{"formula": "In2MgSr2(100) surface", "sg": "P4/mbm, #127", "case": "11.9 Å film", "xc": "HSE06", "calculated Eg [eV]": 0.00}
{"formula": "Al8Ni3CoRu4", "sg": "I4/mmm, #139", "xc": "PBEsol", "calculated Eg [eV]": 0.00}
{"formula": "CrW2V5(100) surface", "sg": "I4/mmm, #139", "case": "8.5 Å film", "xc": "HISS", "calculated Eg [eV]": 0.00}
{"formula": "Fe2BaH6", "sg": "P6/mmm, #191", "xc": "GAM", "calculated Eg [eV]": 0.00}